formula & case & functional & remark & E$_{TS}$ − E$_{IS}$, with the adsorbed reactant as initial state [eV] \\
\hline
reaction MoH2(EtCp)2* → MoH2(cyclo[C(CH2CH2)CHCHCHCH])(EtCp)* + H* on Mo(110) precovered with 9.1 CO per nm² & A = 1.75 nm² & optB88-vdW//rev-vdW-DF2 & the same calculation in rev-vdW-DF2 missed its lab check on clean surfaces' barriers; an adsorbate's ring lies on the surface, and has nearly left its metal; an adsorbed state may be short-lived; the barrier may be far too high, as the path may not begin at the reactant's lowest pose & 2.58 \\